crystal & system & functional & remark & energy change of the surface reaction, each species adsorbed on its own [eV] \\
\hline
surface reaction chain-C6(ads) → 2 CCC(ads) on Ru(0001) & chain-C6: a chain of bare carbon atoms & optB88-vdW//rev-vdW-DF2 & not checked against measurements & -0.37 \\